First-principles data

LuSc5IrO12 (P1) by r²SCAN -> bulk modulus K 175 GPa
Ti6BSb2 (P-62m) by PET-OMat-S (machine-learned potential) -> bulk modulus K 120 GPa
Hf2Ni3 (Cmce) by PET-OMat-S (machine-learned potential) -> bulk modulus K 162 GPa
L12 Ni3Si by r²SCAN -> bulk modulus K 237 GPa